First-principles data

According to SCAN+rVV10, VPt2Al in Fm-3m has an energy of formation of -0.86 eV per atom.
At the DFT-LDA level, BaCuZnGa₂ in I4̄m2, No. 119 shows an energy of formation of -0.28 eV per atom.
At the GGA-PBEsol level, RhIn₂ in Fm3̄m, No. 225 (in the unit cell of AuIn₂) shows a calculated band gap of 0.00 eV.
According to PET-OMat-S (machine-learned potential), KNaCu₂Se₂ in P3̄m1, No. 164 (remark: without LO-TO splitting) has a top optical phonon of 187 cm⁻¹.